Simulation summary

| Crystal | Symmetry | Method | r2SCAN E_g w/o SOC [eV] |
|---|---|---|---|
| (NH4)4(CO3)(HCO3)2·H2O | #42 | DFT-r2SCAN | 5.44 |
| RbRh(SeO4)2 | #148 | DFT-r2SCAN | 2.23 |